Computed values

transition-state theory on rev-vdW-DF2//r2SCAN+rVV10 run on clean Mo(110), reaction Si(OH)(OtBu)3 → Si(OH)(OtBu)2* + OtBu* (Si(OH)(OtBu)3 = tris(tert-butoxy)(hydroxy)silane) at a full inhibitor layer of aniline (bound by aniline → C6H6N* + ½ H2; 2.6 per nm²), 1.54 nm² cell, gas at 10 Pa (remark: not checked against measurements; from a constrained structure, not a true saddle; the final products' energy is unknown; with estimated vibrations) finished: log10(r_net / s⁻¹) per site at 150 °C, competing reactions neglected = -53.1, log10(r_net / s⁻¹) per site at 250 °C, competing reactions neglected = -43.7, log10(r_net / s⁻¹) per site at 350 °C, competing reactions neglected = -37.3
r2SCAN+rVV10 run on bare cubic TaN(100), distorted, reaction [C6H6N]* + Hf(NMe2)4 → NMe2* + [C6H6N]Hf(NMe2)3* (Hf(NMe2)4 = tetrakis(dimethylamido)hafnium) at a full inhibitor layer of aniline (bound by aniline → C6H6N* + ½ H2; 3.9 per nm²), less one molecule per cell,, 1.54 nm² cell (remark: not checked against measurements; from a constrained structure, not a true saddle; its electronic state is in doubt; the ideal slab's distortion is peculiar to this cell; the true top may be higher) finished: apparent barrier (transition state vs. separated reactants) = 1.59 eV, ETS − EIS, with the adsorbed state as initial state (IS) = 2.79 eV